[B3LYP-D4/C-PCM] first transition structure for hydrolytic scission of the Ge-O bond of Ge(OH)3-OGe(OH)3, a molecular model of GeO2, in water, 4 further explicit waters, in pure water, associative path; at this point: Ge-O forms: length of the Ge–O bond to the leaving group = 1.774 Å, magnitude of the imaginary vibrational frequency = 59 1/cm, r(Ge–O, forming) = 2.529 Å, angle θ between the incipient bond and the bond to the leaving group (LG) = 82 deg
[B2GP-PLYP-D3(BJ)//ωB97X-D3(BJ)] gas-phase ion-pair formation e⁻ + ScCl2(NHtBu) → ScCl2⁻ + NHtBu⁺ (rearranged) + e⁻ (remark: not checked against measurements): thermochemical onset at 0 K = 7.70 eV
[r²SCAN on HSE06 geometries] BN (boron nitride) (space group No. 216), nearest-neighbor C_B–V_N pair, charge +1, spin 1/2, about C3v symmetry, nucleus: B with 4 N at 1.55 to 1.59 Å, 2.54 Å from the atom with the most spin, mean of 6 alike: ¹¹B quadrupolar coupling constant C_Q = 0.45 MHz, spin-up minus spin-down electron count in the atom's Voronoi cell = 0.002 electrons
[LDA] polar Pca2₁ phase of ZrO2 doped with C on 3.12% of anion sites and compensated by vacancies on 3.12% of O sites, stress-free, Zr32C2O60 cell, uniform polarization reversal with the polar and spacer layers swapping roles (remark: the same calculation in r2SCAN+rVV10 missed its lab check; real films switch at far lower fields): homogeneous-switching coercive field from the path's steepest slope, forward = 10.8 MV/cm, backward intrinsic coercive field (maximum-slope estimate from the switching path) = 5.1 MV/cm
[rev-vdW-DF2] Pd substituting for one Si atom at a depth of 3.2 Å in Si-terminated Mo3Si(110): signed vertical distance of Pd above the clean slab's top atoms = -3.21 Å, Pd off-centering distance = 0.03 Å, shortest Pd–Mo distance = 2.68 Å, Pd Bader charge = -0.87 e, largest shift in a host atom's position = 0.06 Å
[PBE0-D3(BJ)//ωB97X-D3(BJ)] product complex for the gas-phase ligand-exchange reaction RhH2Cl + AlH3 → RhH3 + AlH2Cl, singlet (remark: not checked against measurements): H_rel (298 K, separated reactants as zero) = -297.4 kJ mol⁻¹
[LAK on r²SCAN geometries] amorphous In-Zn-O with In:Zn = 1:3, Zn atom (bonded to 4 O; to 5 O without the defect; 3.76 Å from the defect) at interstitial H (charge -1; as H on metal; nearest metals Zn at 1.6 Å, Zn at 1.7 Å, Zn at 2.0 Å, Zn at 2.6 Å and Zn at 3.4 Å) (remark: such values missed their lab check; a learned potential made the glass; usually not the lowest form at this charge): electric quadrupole interaction constant C_Q(⁶⁷Zn) = -19.2 MHz
[r²SCAN] amorphous In-Ga-Zn oxide (In:Ga:Zn = 1:3:2), O atom (bonded to 1 In, 1 Ga and 2 Zn at 1.95 to 2.13 Å), defect-free, quenched sample 8 (remark: such values missed their lab check; a learned potential made the glass): oxygen-17 quadrupolar coupling C_Q = 2.61 MHz, quadrupolar asymmetry parameter η_Q = 0.86
[harmonic transition-state theory on rev-vdW-DF2] reaction Ru(EtCp)(dmpd)* + O* → Ru(CH3C(CH2)CHC(CH2)CH2)(EtCp)* + OH* on Ru(10-15), dmpd: 2,4-dimethylpentadienyl (remark: this method missed its lab check on barriers; the barrier may be far too high, as the path may not begin at the reactant's lowest pose): log10 of the forward rate coefficient in s⁻¹ per surface site at 200 °C, for unit coverages of the reactants = -3.9, log10 of the forward rate coefficient in s⁻¹ per surface site at 300 °C, for unit coverages of the reactants = -1.2, log10 of the forward rate coefficient in s⁻¹ per surface site at 400 °C, for unit coverages of the reactants = 0.7
[GGA-PBEsol] amorphous SiO2 surface model (OH coverage = 4.1 nm⁻²), band of the O-H stretch of OH bonded to Si (2 modes per cell) at the reacting site before the step O-H* + SiMe3(OEt) → O-SiMe2(OEt)* + CH4, 1.5 nm² cell (remark: one small patch, and a learned potential made the glass): ⟨d⟩ of the stretching bonds = 0.970 Å
[r²SCAN] an extra Sb atom in phosphosilicate glass with one P to eight Si, charge 0, mean over cells (remark: the glass is a bond-switching model): Bader charge of Sb at the start of migration = 0.98 e, net magnetic moment (spin) before the hop = 1.7 μB, minimum Sb–neighbour separation at the beginning of the migration path = 2.42 Å, distortion energy of the amorphous matrix in the initial state of migration = 4.18 eV
[DD-PBE0 on HSE06 geometries] monoclinic hafnium oxide (space group No. 14), nearest-neighbor F_O–Mg_Hf pair, charge 0, spin 1/2, on the O site with 3 Hf at a mean 2.08 Å, about C1 symmetry, nucleus: Hf with 7 O at 2.04 to 2.23 Å, 2.23 Å from the atom with the most spin (remark: this charge is never the stable one; the isotropic part lacks core polarization): A_iso(¹⁷⁷Hf) = -16.4 MHz, ¹⁷⁷Hf anisotropic hyperfine parameter b (A∥ = a + 2b) = -0.59 MHz
[HSE] an N vacancy with added O near the interface of Al2O3 on GaN(0001), 1.5 Å into the GaN from interface 1, the Ga face, (0001), of GaN against Al2O3 (remark: one site in one model; its depth differs with its charge; not checked against measurements): binding energy E_b referenced to an isolated O atom, positive for a bound state, with the defect charge unchanged at -1 = 6.82 eV
[optB88-vdW on rev-vdW-DF2 geometries] clean Ag(111) single-crystal surface, ordered monolayer of the phosphonic acid C12H24F3O3P (R-PO(OH)2 → RPO3H* + ½ H2, R = 12,12,12-trifluorododecyl), 3.97 molecules per nm², 2 per cell (remark: not checked against measurements; noisy by about 0.05 eV): work function of the bare surface = 4.81 eV
[HSE] O-site N dopant in amorphous InGaZnO (In/Ga/Zn = 1/1/4) (remark: a learned potential made the glass; not checked against measurements, and a related check on crystals missed): SD of the (+1/-1) CTL over sites = 0.22 eV, site-to-site standard deviation of the charge transition level ε(+1/-1) relative to the VBM = 0.20 eV
[DD-r²SCAN] 4H-silicon carbide, nearest-neighbor As_Si–Sc_Si pair, in its lowest form at each charge (remark: not checked against measurements): relaxation volume for q = +1, E_F at the VBM = 11.0 Å^3, ΔV_rel (q = +1, E_F = E_C) = 11.5 Å^3, slope of defect formation energy vs. (001) biaxial tensile strain, charge state +1, Fermi level at VBM = -376 meV/%, rate of change of the formation energy with uniaxial-stress tensile strain along [100], q = +1, Fermi energy at the valence band edge, lowest value over orientations = -154 meV/%, strain coefficient of the formation energy (tension positive) for uniaxial loading along [100] with free lateral relaxation, most positive over orientations, charge +1, Fermi level at E_V = -148 meV/%
[ωB97X-D3(BJ)] the transition state of the gas-phase protolysis HfCl4 + HBr → HfBrCl3 + HCl, singlet path: length of the developing hydrogen–chlorine bond = 1.55 Å, Mayer bond order (MBO) of the H–Cl bond being formed = 0.46
[GGA-PBEsol] AlN in the flat-layer P6_3/mmc-type hexagonal structure (planarity imposed), with In on 4.17% and La on 4.17% of cation sites, stress-free, one quasi-random Al44In2La2N48 cell (remark: not checked against measurements): relative energy (wurtzite phase = 0) = 232.9 meV per formula unit
[binary-encounter-Bethe (BEB) theory on Hartree-Fock orbitals with an ωB97M-V threshold] gaseous Se(OiPr)2, name: diisopropoxoselenium (remark: not checked against measurements): electron-impact ionisation rate coefficient for Maxwellian electrons at kT = 2 eV = 5.5e-16 m³/s, electron-impact ionisation rate coefficient for Maxwellian electrons at kT = 3 eV = 4e-15 m³/s, electron-impact ionisation rate coefficient for Maxwellian electrons at kT = 5 eV = 2.6e-14 m³/s, electron-impact ionisation rate coefficient for Maxwellian electrons at kT = 10 eV = 1.4e-13 m³/s
[G0W0@ωB97X-D3(BJ)//ωB97X-D3(BJ)] gaseous InMe3(OMe2), name: (dimethyl ether)trimethylindium (remark: not checked against measurements): negative of the energy of occupied level 8 relative to vacuum, counted from the highest, degenerate levels grouped = 17.1 eV, negative of the energy of occupied level 9 relative to vacuum, counted from the highest, degenerate levels grouped = 17.2 eV, negative of the energy of occupied level 10 relative to vacuum, counted from the highest, degenerate levels grouped = 20.8 eV, negative of the energy of occupied level 11 relative to vacuum, counted from the highest, degenerate levels grouped = 21.2 eV, negative of the energy of occupied level 12 relative to vacuum, counted from the highest, degenerate levels grouped = 22.0 eV, negative of the energy of occupied level 13 relative to vacuum, counted from the highest, degenerate levels grouped = 22.9 eV
[HSE] hexagonal gallium nitride, nearest-neighbor As_N–Sc_Ga pair, charge +2, spin 1, about Cs symmetry, nucleus: As with 3 Ga at 2.39 to 2.41 Å and 1 Sc at 2.52 Å, part of the defect and with the most spin (remark: the isotropic part lacks core polarization; in a test radical the isotropic part was over 25% off the all-electron value): smallest-magnitude principal value of the ⁷⁵As hyperfine tensor = 42.1 MHz, ⁷⁵As A-tensor principal value (second largest in magnitude) = 42.9 MHz, principal HFCC A(⁷⁵As), greatest in magnitude = -217 MHz
[B3LYP-D4/C-PCM with 12 explicit outer waters] aqueous-phase [Hg(C5H7O2)(H2O)3]+, roughly seesaw, singlet, ligand bound by 1 C; ligand, in any protonation state: acetylacetonate: average Hg–C(ligand) bond length = 2.156 Å, mean bond length ⟨Hg–O_w⟩ = 2.465 Å, number of H-bonds donated by the solute to the outer waters = 6, number of hydrogen bonds donated to the solute by outer-shell water molecules = 6
[r²SCAN ΔSCF on HSE06 geometries] a-HfO2/a-SiO2 stack, Hf atom (bonded to 7 O at 1.96 to 2.40 Å; bonded to the added O; 0.1 Å into the amorphous SiO2 from the interface) at interstitial O (charge -2; 1.4 Å into the amorphous SiO2 from the interface) in a stack (remark: atoms' shifts narrowly missed their lab check; one small model of the interface; includes a wider rearrangement of the stack; the frozen core made Hf's shifts 21% too large in test molecules): ΔE_B(Hf 4f) relative to the same atom in the defect-free system = -0.60 eV
[r²SCAN] an O vacancy with added 2 F near the interface of amorphous ZrO2 on amorphous SiO2, 0.3 Å into the amorphous ZrO2 from interface 1 (remark: one site in one model; a lower structure may be missing; not checked against measurements): −ΔE for the capture of 2 free F atoms, E_F at the VBM of a-ZrO2 = 6.39 eV, E_b relative to 2 free F atoms (positive if bound), E_F at midgap of a-ZrO2 = 10.38 eV
[HSE] ordered Hf0.5Zr0.5O2 (space group No. 7), nearest-neighbor F_O–La_Hf pair, polar orthorhombic phase, Hf and Zr in alternate (001) planes, charge -1, spin 1/2, on the O site with 1 Hf and 2 Zr at a mean 2.11 Å, about C1 symmetry, nucleus: La with 7 O at 2.21 to 2.82 Å and 1 F at 2.44 Å, part of the defect, 3.83 Å from the atom with the most spin (remark: hardly checked against measurements for such a metal; the isotropic part lacks core polarization): A_iso(¹³⁹La) = -0.22 MHz, b(¹³⁹La) (A∥ = a_iso + 2b) = 0.42 MHz
[RPBE on rescaled r²SCAN geometries] Al3Ir (space group P63/mmc), free-standing 1.94 nm thick (10-10) film, 16 atomic layers, both faces Al-terminated (remark: this method missed its lab check on elements' work functions; partly reconstructed from the ideal cut): electron work function = 4.17 eV
[PBEsol on HSE06 geometries] θ-Al2O3 (space group C2/m), Si on Al's site next to interstitial H, charge +1, spin 1/2, on the Al site with 4 O at a mean 1.77 Å, about C1 symmetry, nucleus: Si with 4 O at 1.66 to 1.70 Å, part of the defect, 1.92 Å from the atom with the most spin (remark: this charge is never the stable one; the isotropic part lacks core polarization): Fermi-contact hyperfine coupling a for silicon-29 = -46.6 MHz, anisotropic ²⁹Si hyperfine constant b (A∥ = a + 2b) = -10.5 MHz
[r²SCAN+rVV10 with PBEsol's Born charges and ε∞] BaTiO3 perovskite with 2 Er on Ti sites and 1 oxygen vacancy per 8 f.u., lowest arrangement found, stress-free, space group P1, pseudocubic axes a ≤ b ≤ c, single domain at 0 K and fixed strain (remark: this method missed its lab check): effective k value along c over ±1 MV/cm = 26.6, ΔP_c at 1 MV/cm (E ∥ c, stiffer sense) = 2.21 μC cm⁻², dielectric energy density at 1 MV/cm along the stiffer of the ±c directions = 1.10 J/cm³, induced polarization P_ind at E = 1 MV/cm (along c, softer polarity) = 2.32 μC cm⁻², stored energy density at 1 MV/cm along c (softer field polarity) = 1.16 J/cm³
[r²SCAN with HSE06 band edges] ordered Mg0.5Zn0.5O (space group No. 26), N_i, an ordered alloy (remark: a lower state may be missing; a further charge may be stable): highest stable charge state = 3 e, q_min (lowest stable charge state) = -1 e
[HSE06 on r²SCAN+rVV10 geometries] polar Pca2₁ phase of Hf0.5Zr0.5O2 with 6.25 cat.% Er and compensating vacancies on 1.56% of O sites, (001) film at 0% biaxial strain, one quasi-random Hf15Zr15Er2O63 cell, uniform polarization reversal through the tetragonal structure (remark: not checked against measurements): polarisation switching barrier = 45.8 meV per formula unit
[RPBE] Ru substituting for Co at the coincidence interface of B20 CoSi(001) with Ti-terminated TiN(111), one solute atom per 1.15 nm², matched at 6:15 surface cells, rotated by 0°, TiN strained by 1.5% and -2.4% (remark: the same calculation in r2SCAN missed its lab check; an idealized interface, with no sites tried inside the TiN; the interface was relaxed in a higher electronic state; the conductor would break within itself first): Rice-Wang strengthening energy per solute atom (positive = strengthening, negative = embrittling), solute remaining on the TiN surface = 1.90 eV
[r²SCAN+rVV10//rev-vdW-DF2] reaction Mo(PhMe)2* → Mo(cyclo[C(CH2)CHCHCHCHCH])(PhMe)* + H* on Mo(110) precovered with 9.1 NH per nm², 1.75 nm² cell (remark: the same calculation in rev-vdW-DF2 missed its lab check on clean surfaces' barriers; the layer has a lower arrangement that the search missed; the barrier may be too high, as the path starts above the reactants' lowest state; the layer rearranges into a higher form than its reference, and a lower one may exist; any barrier to entering the layer is left out): E_TS relative to the gas-phase reactant = -0.33 eV